Formula	Space group	System	Functional	Remark	Result
La2AlSi2	Immm	-	r2SCAN	-	electronic density of states near the Fermi level (within about 0.2 eV) 0.653 states/eV per atom; direction-averaged Drude plasma frequency 3.562 eV; product of resistivity and electron mean free path, averaged over directions 17.72 10⁻¹⁶ Ω m²
AgSnBi	F-43m	-	LDA	-	electronic density of states near the Fermi level (within about 0.2 eV) 0.348 states/eV per atom; mean carrier speed at the Fermi energy 6.316 10⁵ m/s
Mo2Co3Ag	P-6m2	on the lattice of Mo2Co3Ni	HSE12	-	electronic density of states near the Fermi level (within about 0.2 eV) 0.451 states/eV per atom; spin polarisation near the Fermi level -8.52 %; maximum local spin moment 2.273 μB
TiGaAs	P4/nmm	-	HSE06	-	electronic density of states near the Fermi level (within about 0.2 eV) 0.549 states/eV per atom
CSi3	P-3m1	-	revTPSS	-	electronic density of states near the Fermi level (within about 0.2 eV) 0.210 states/eV per atom
Nb4AuZnC2	P-6m2	on the lattice of Nb4AuAlC2	vdW-DF3-opt2	-	electronic density of states near the Fermi level (within about 0.2 eV) 0.517 states/eV per atom
MgPtZnIn	F-43m	-	rSCAN	-	electronic density of states near the Fermi level (within about 0.2 eV) 0.275 states/eV per atom; mean carrier speed at the Fermi energy 11.69 10⁵ m/s
NiTi martensite	-	+2.4% [100]/[010] shear strain	r2SCAN	-	electronic density of states near the Fermi level (within about 0.2 eV) 0.507 states/eV per atom; mean carrier speed at the Fermi energy 2.661 10⁵ m/s; E_strained − E_unstrained 2.277 meV per atom; tangential stress 2.229 GPa
AlVGe	P4/nmm	-	BLYP	-	electronic density of states near the Fermi level (within about 0.2 eV) 0.772 states/eV per atom
CaIr2O6	P-31m	-	LDA	-	electronic density of states near the Fermi level (within about 0.2 eV) 0.846 states/eV per atom; spin polarisation near the Fermi level 60.29 %; maximum local spin moment 0.412 μB
HfTi2N2	Immm	under 7.5 GPa	PBEsol	-	electronic density of states near the Fermi level (within about 0.2 eV) 0.384 states/eV per atom
BaPtBiO6	P312	ε_[11-20] = -0.5%, uniaxial	r2SCAN	-	electronic density of states near the Fermi level (within about 0.2 eV) 0.873 states/eV per atom; E_strained − E_unstrained 0.115 meV per atom; axial stress under uniaxial loading (tensile positive) -0.433 GPa
NiAl4	R-3m	-	BEEF-vdW	-	electronic density of states near the Fermi level (within about 0.2 eV) 0.436 states/eV per atom; direction-averaged Drude plasma frequency 7.652 eV; ab-plane unscreened plasma frequency 7.357 eV; bare c-axis plasma frequency ωp,c 8.212 eV; product of resistivity and electron mean free path, averaged over directions 8.510 10⁻¹⁶ Ω m²; resistivity–mean free path product in the basal plane 9.174 10⁻¹⁶ Ω m²
Si2CGe	P-4m2	-	r2SCAN+D3(BJ)-ATM	-	electronic density of states near the Fermi level (within about 0.2 eV) 0.126 states/eV per atom
CaRhNi	Imma	-	vdW-DF-cx	-	electronic density of states near the Fermi level (within about 0.2 eV) 0.764 states/eV per atom
TaTi3Sb2P2	P3m1	using the ZrTi3Sb2P2 cell parameters	HSE06	-	electronic density of states near the Fermi level (within about 0.2 eV) 0.322 states/eV per atom
CaFeRuGe2	I-4m2	-	r2SCAN	-	electronic density of states near the Fermi level (within about 0.2 eV) 0.373 states/eV per atom; spin polarisation near the Fermi level -3.95 %; maximum local spin moment 2.657 μB
TiNb2Mo3	Cmmm	-	PBEsol	-	electronic density of states near the Fermi level (within about 0.2 eV) 1.031 states/eV per atom; Hill shear modulus 54.02 GPa; aggregate Young's modulus Y (VRH) 149.6 GPa; Poisson's ratio (Hill) 0.385; speed of sound (longitudinal, polycrystalline) 5.644 km/s; transverse wave speed cT in a polycrystalline solid 2.445 km/s
HfTiB4	Immm	-	r2SCAN+D3(BJ)-ATM+SOC	-	electronic density of states near the Fermi level (within about 0.2 eV) 0.122 states/eV per atom
LuNbGe4	Amm2	-	r2SCAN	-	electronic density of states near the Fermi level (within about 0.2 eV) 0.220 states/eV per atom
CaRhZn2	R3m	using the CaAgZn2 cell parameters	HSE06	-	electronic density of states near the Fermi level (within about 0.2 eV) 0.407 states/eV per atom; mean carrier speed at the Fermi energy 6.096 10⁵ m/s
CaYPt2	Amm2	-	LDA	-	electronic density of states near the Fermi level (within about 0.2 eV) 0.440 states/eV per atom; mean carrier speed at the Fermi energy 5.186 10⁵ m/s; direction-averaged Drude plasma frequency 4.146 eV; product of resistivity and electron mean free path, averaged over directions 17.48 10⁻¹⁶ Ω m²
alpha-Mg	-	-	MS-B86bl	-	electronic density of states near the Fermi level (within about 0.2 eV) 0.379 states/eV per atom; mean carrier speed at the Fermi energy 9.213 10⁵ m/s; direction-averaged Drude plasma frequency 7.203 eV; ab-plane unscreened plasma frequency 6.859 eV; bare c-axis plasma frequency ωp,c 7.844 eV; product of resistivity and electron mean free path, averaged over directions 10.38 10⁻¹⁶ Ω m²
La2NiGa	R3m	-	LDA	-	electronic density of states near the Fermi level (within about 0.2 eV) 0.958 states/eV per atom; mean carrier speed at the Fermi energy 2.763 10⁵ m/s
ScRhIn5	P4/mmm	-	PBEsol	-	electronic density of states near the Fermi level (within about 0.2 eV) 0.325 states/eV per atom; Hill shear modulus 34.60 GPa; aggregate Young's modulus Y (VRH) 91.31 GPa; C11 138.2 GPa; C12 48.03 GPa; C13 63.17 GPa
Y2C electride	R-3m	-	r2SCAN+SOC	-	electronic density of states near the Fermi level (within about 0.2 eV) 0.774 states/eV per atom; mean carrier speed at the Fermi energy 2.349 10⁵ m/s
La3Sn	Pm-3m	-	mTASK	-	electronic density of states near the Fermi level (within about 0.2 eV) 1.060 states/eV per atom
MgRh2NiC	P4/mmm	-	WC	-	electronic density of states near the Fermi level (within about 0.2 eV) 0.278 states/eV per atom
L21 ZrPd2Al	-	under biaxial strain of +1% in the (001) plane	r2SCAN	-	electronic density of states near the Fermi level (within about 0.2 eV) 0.648 states/eV per atom; mean carrier speed at the Fermi energy 4.126 10⁵ m/s; E_strained − E_unstrained 0.884 meV per atom; ⟨σ∥⟩ (tension positive) 1.033 GPa
SrMgCu2Ge2	P-3m1	-	MS0	-	electronic density of states near the Fermi level (within about 0.2 eV) 0.400 states/eV per atom
RhIn2	I4/mcm	-	M06-SX	doubtful	electronic density of states near the Fermi level (within about 0.2 eV) 0.297 states/eV per atom
Ni5Al3	Cmmm	under biaxial strain of -1% in the (100) plane	LDA (VWN)	-	electronic density of states near the Fermi level (within about 0.2 eV) 0.460 states/eV per atom